At the r2SCAN meta-GGA level, YRhIn4 in Cmcm shows a g(E$_{F}$) of 0.35 per eV per atom.

At the r2SCAN meta-GGA level, Ni2PdSi4 in R-3m shows a g(E$_{F}$) of 0.24 per eV per atom.